Calculated properties

With LDA, we obtain for the (100) surface of Au6Sn3Bi [Cmc21] (9.3 Å film) an E$_{vac}$ − E$_F$ of 4.32 eV. With vdW-DF-cx, we obtain for CuO$_3$Pb$_2$ [Immm] (remark: doubtful: the cells may be in different spin or electronic states, so their differences needn't come from the stated change) a computed energy gap of 0.00 eV. Calculations on tetragonal tungstic oxide [P4/nmm] with revTPSS (remark: doubtful: it includes the strain energy of another functional's geometry) yield a formation energy from the elements of -1.99 eV/atom. In the lab, WO3 (monoclinic, P21/c) shows a formation enthalpy of -842.7 kJ/mol (298 K). With HSE06, we obtain for the (100) surface of Mg3Zn2 [Immm] (6.6 Å film) a computed energy gap of 0.00 eV. Calculations on the (110) surface of RhPtNiGa [F-43m] (8.4 Å film) with HSE06 (remark: doubtful: the cells may be in different spin or electronic states, so their differences needn't come from the stated change) yield a net spin moment of 0.47 μ_B/atom. Calculations on a (11$\bar{2}$0) slab of CdHg$_2$MgTe$_4$ [R3m] (9.2 Å thick) with HSE06 yield an average nearest-neighbor distance of 2.767 Å, a film thickness (nucleus to nucleus) of 7.516 Å and a shortest interatomic distance d$_{min}$ of 2.741 Å. With optB88-vdW, we obtain for NaLi5O6 [R32] a volume per atom of 9.3 Å³/atom. With HSE06, we obtain for Pd substituting for Cu in delafossite CuAlO2 [R-3m] (1 in 16) a computed max. energy gap near E$_F$ of 1.635 eV, a computed energy gap between occupied and unoccupied states of 1.301 eV, a cell spin magnetic moment of 1 Bohr magnetons and a maximum local spin moment of 0.421 Bohr magnetons. With vdW-DF-C09, we obtain for MoPt2 [C2/m] a D(E) averaged from about 0.4 eV below to about 0.4 eV above E$_F$ of 0.603 states/eV per atom. With PET-OMat-S (machine-learned potential), we obtain for Au3Cu3Ga [P63/m] a G$_{VRH}$ of 20.92 GPa, a modulus of elasticity (Hill average) of 59.55 GPa, a C$_{11}$ of 159.2 GPa, a C$_{12}$ of 123.3 GPa, a C$_{13}$ of 103.3 GPa and a C$_{33}$ of 181.7 GPa. Calculations on a (100) slab of CuGaPt$_2$Sr [I$\bar{4}$m2] (4.2 Å thick) with r2SCAN+SOC yield a computed energy gap of 0.00 eV. Calculations on Se substituting for Zn in chalcopyrite ZnSiAs2 [I-42d] (1 in 10) with r2SCAN+rVV10 yield a ΔE$_{sub}$ of 2.77 eV.